First-principles data

crystal & space group & method & result \\
\hline
Ca$_2$GaSi & Amm2 & DFT (r2SCAN) & V/N 25.0 Å^3/atom \\
TaPd$_5$Pt$_6$ & Immm & DFT (r2SCAN) & mean Ta Bader volume 11.5 Å^3; mean Pd Bader volume 14.2 Å^3; mean Pt Bader volume 16.6 Å^3 \\